Calculated properties

Within DFT (PBEsol), cubic GaCo3 [Pm-3m, #221] is found to have a unit-cell parameter a of 3.534 Å, a crystal density of 9.275 g/cm^3, a mean NN distance of 2.499 Å, a minimum distance from Ga to its nearest neighbors of 2.499 Å and a distance from Ga to its farthest first-shell neighbor of 2.499 Å.

Within r2SCAN+rVV10, HfTiSe2Te2 [P3m1] (at 1.5 GPa) is found to have a unit-cell parameter a of 3.736 Å, a c lattice constant of 12.61 Å, a crystal density of 6.966 g/cm^3, a mean NN distance of 2.669 Å and an average distance from the Hf site to its 6 nearest neighbors of 2.746 Å.

Within DFT-LDA, orthorhombic CrSCl [Pmmn, #59] (remark: doubtful: the gap is so narrow that the bands may be crossed or inverted) is found to have a calculated band-gap energy of 0.13 eV.

NiAuAgSn2 [P3m1] (on the lattice of PdAuAgSn2) was studied in optB88-vdW, where its density of states N(E) averaged over approximately EF ± 0.2 eV equals 0.381 states/eV per atom.